{"formula": "Si(100)-(2×1) passivated with one Cl per dimer atom (two per dimer)", "case": "etch step (*Ge)SiCl3 + HCl(g) → *GeH + SiCl4(g) (HCl breaking the last Si-Ge back bond; once the site has reacted with 2 Cl2; Ge in place of two of the site's Si neighbours), 1.18 nm² surface cell", "xc": "transition-state theory on rev-vdW-DF2//r²SCAN+rVV10", "remark": "r2SCAN+rVV10 missed its lab check on barriers; a higher saddle may lie on the way; a lower path may exist; includes the strain of a crowded layer; other bonds change too", "log10 of the rate of crossing the barrier in s⁻¹ (from the gas at 1 Torr, per free site, 25 °C)": -4.7, "log10 of the rate of crossing the barrier in s⁻¹ (from the gas at 1 Torr, per free site, 250 °C)": -1.3, "log10 of the rate of crossing the barrier in s⁻¹ (from the gas at 1 Torr, per free site, 600 °C)": 0.6}